Computed values

CCSD(T) with measured sublimation enthalpies and rev-vdW-DF2's formation energy of the solid run on the reaction 3 Ir(CH2CHCH2)(CO)3(g) + SiHCl3(g) + 5/2 H2(g) → Ir3Si(s) + 3 CH3CHCH2(g) + 9 CO(g) + 3 HCl(g) finished: ΔH_r at 298 K = 2.94 eV
ωB97M-V//ωB97X-D3(BJ) run on gas-phase ion-pair formation e⁻ + HfCl3(NHtBu) → HfCl2(NHtBu)⁺ (rearranged) + Cl⁻ + e⁻ (remark: not checked against measurements) finished: thermodynamic threshold energy at 0 K = 8.14 eV
ωB97M-V/SMD//B3LYP-D4 run on Si-Si cleavage reaction between F⁻(aq) and the SiH(SiH₃)(OH)-SiH₃ cluster model of silicon, 1 M etchant, 3 more waters treated explicitly, associative channel (remark: this method missed its lab check) finished: relative Gibbs energy of the pre-reactive complex (25 °C, separated reactants as zero) = 21.8 kJ/mol, Gibbs free energy change at 25 °C from the separated reactants to transition state 1 (Si-F bond-forming step) = 41.6 kJ/mol, relative free energy ΔG of the adduct IM1 at 25 °C (separated reactants taken as zero) = 31.5 kJ/mol, Gibbs free energy change at 25 °C from the separated reactants to the second intermediate, with the bond broken and a new group bonded to the central atom = 46.4 kJ/mol, Gibbs free energy of the product complex relative to the separated reactants at 25 °C = -63.9 kJ/mol
r2SCAN-D4/SMD//B3LYP-D4 run on conversion of H₂O and GeH₂(OH)(GeH₃) to GeH₄ and GeH₂(OH)₂ in an aqueous medium, 1 M in pure H2O, no dissociation, no explicit solvent waters (remark: checked against only a few measurements) finished: Gibbs free energy change for the reaction at 25 °C = -18.2 kJ/mol
HISS + transition-state theory with r2SCAN prefactors run on H_i in a-In-Ga-Zn-O (In:Ga:Zn = 2:1:2), S2 (161-atom structural model) (remark: a learned potential made the glass; the activation energy is too high, to judge by measurements; the highest saddle's energy is only estimated) finished: log10(D [cm²/s]) (q = +1, T = 100 °C) = -23.3, log10(D [cm²/s]) (q = +1, T = 200 °C) = -18.6, log10(D [cm²/s]) (q = +1, T = 300 °C) = -15.5, log10(D [cm²/s]) (q = +1, T = 400 °C) = -13.4
ωB97M-V//ωB97X-D3(BJ) run on gaseous Zn(NMe2)2, name: bis(dimethylamido)zinc (remark: the ion is at best metastable) finished: proportion of Zn 4s character in the extra electron's orbital in the optimised anion structure = 46 %, proportion of N 2p character in the extra electron's orbital in the optimised anion structure = 14 %, proportion of N 2s character in the extra electron's orbital in the optimised anion structure = 6 %, contribution from outside the free atoms' occupied shells to the extra electron's orbital in the optimised anion = 28 %, rms radius of the anion orbital holding the extra electron after geometry relaxation = 2.3 angstrom
optB88-vdW//r2SCAN+rVV10 run on Mo (110), bare, Mo(CO)6 adsorbed on a full inhibitor layer of (dimethylamino)trimethylsilane (bound by SiMe3(NMe2) → SiC5H14N* + ½ H2; 2.0 per nm²), surface cell area 1.54 nm² (remark: not checked against measurements; it binds more strongly between the inhibitors; its electronic state is in doubt) finished: non-dissociative adsorption energy (negative if bound) = -0.43 eV
r²SCAN run on B2 PdBe (Pm3̄m) (remark: the lattice has imaginary phonons at 295 K in one or more functionals) finished: lattice parameter a = 2.813 angstrom; vs experimental value: a = 2.81 Å (CsCl type)
HSE06-D3(BJ) on r2SCAN+rVV10 geometries run on isolated S atom on suspended pristine monolayer h-BN, at its landing spot on the sheet finished: calculated Γ–Γ electronic gap with 72 membrane atoms per supercell = 4.44 eV
G0W0 from r2SCAN + r2SCAN relaxation energies run on monoclinic zirconium(IV) oxide, substitutional Li on the Zr site (remark: a charge may not be stable; the host's gap may be too narrow; the carriers probably lie mostly on the host's atoms; not converged with the cell's size; not checked against measurements) finished: donor level (0/+) above E_v = 1.67 eV, acceptor level (-/0) above E_v = 1.15 eV
r²SCAN run on monoclinic HfO2 (P21/c), C on O's site next to Sr on Hf's site, charge +4, at a 3-fold site of O, C1 symmetry, local vibrational mode: the 4th highest of 4 (remark: may lie within the host's longitudinal optical band) finished: fraction of the mode's kinetic energy localized on the defect's C atom = 0.68, fraction of the mode's kinetic energy on an O atom 1.28 Å from the defect's C (larger fraction of 2 such atoms) = 0.10, kinetic energy distribution (KED) fraction for the more weakly contributing of 2 O atoms located 1.28 Å from the defect C = 0.09, fraction of the mode's kinetic energy on one O atom 1.29 Å from the defect C atom = 0.08
optB88-vdW//r2SCAN+rVV10 run on bare W(110), Mo(CO)6 adsorbed on a full inhibitor layer of isopropanol (bound by iPrOH → C3H7O* + ½ H2; 4.0 per nm²), 1.48 nm² cell (remark: not checked against measurements; it binds more strongly between the inhibitors) finished: non-dissociative adsorption energy (negative if bound) = -0.59 eV